First-principles data

HgGeS (space group P3m1)
functional: optB86b-vdW
lowest ω_opt(Γ) (< 0 if imaginary): 25.18 cm^-1

LiNaTe (space group No. 129)
functional: LDA
lowest ω_opt(Γ) (< 0 if imaginary): 70.83 cm^-1

ordered Sc0.4Ga0.2Al0.4N (space group No. 160)
functional: r2SCAN+D3(BJ)
lowest ω_opt(Γ) (< 0 if imaginary): 118.0 cm^-1
average electronic part of the relative permittivity: 7.260
long-wavelength index of refraction (isotropic average): 2.695

Ca3Na3AsSb2 (space group No. 189)
functional: PET-OMat-S (machine-learned potential)
lowest ω_opt(Γ) (< 0 if imaginary): 71.51 cm^-1